- cubic Ni (Fm-3m), self-supporting film (orientation (111), thickness 1.8 nm), 9-layer slab: r2SCAN on rescaled PBEsol geometries maximum magnetic moment per atomic site 0.80 Bohr magnetons, min. on-site moment μ_min (negative if antiparallel to μ_max) 0.72 Bohr magnetons, summed site magnetic moments Σm_i per 9-atom cell 6.82 Bohr magnetons